First-principles data

| formula | symmetry | case | method | result |
|---|---|---|---|---|
| RuTiBa2O6 | P4/mmm, No. 123 | - | DFT-PBEsol | DOS near E_F (about ±0.4 eV) 0.356 states/eV per atom |
| PrSr2SbO6 | P21/c, No. 14 | neutral praseodymium monovacancy, 40-atom host supercell | HISS | computed gap between the highest occupied and lowest unoccupied levels 3.777 eV; net spin magnetisation per cell 3 μ_B; largest local magnetic moment (spin contribution) 1.040 μ_B |
| TiMnF6 | R-3, No. 148 | neutral fluorine monovacancy, 32-atom supercell, referenced to the pure elements | DFT-r2SCAN | defect formation energy 5.4 eV |
| Zn2Cu2Ca | I4/mmm, No. 139 | silver-for-zinc substitution, 1 in every 10 substituted | DFT-r2SCAN | substitution energy E_sub 0.3 eV |